With rev-vdW-DF2//r2SCAN+rVV10, we obtain for the etch step F2(g) → F (on a further Si) + F (on the site's neighbour Si and a further Si), with the surface's Si-Si parted (the first reaction of F2 near the C-Si back bond of (*Si)2CF2; once the site has reacted with 1 F2; C in place of the reacting Si atom) on F-terminated Si(100)-(2×1) (one F per dimer atom) (1.18 nm² supercell) (remark: not checked against measurements) an energy of adsorption before reaction (negative = favourable) of -0.10 eV and a reaction energy from separated reactants to product of -5.94 eV.

With RPBE//r2SCAN+rVV10, we obtain for the reaction O-AlMe2* + O → O-AlMe(CH2)* + OH (hydrogen abstraction by a radical; following O-H* + AlMe3 → O-AlMe2* + CH4; the grafted Al is bonded to one O and one OH of the surface) on α-cristobalite SiO2(101) surface with a single-silanol density of 4.9 nm⁻² (surface cell area 1.63 nm²) (remark: not checked against measurements) a ΔE_ads before reaction (negative if bound) of -0.41 eV and an energy of reaction between isolated reactants and isolated products of -0.29 eV.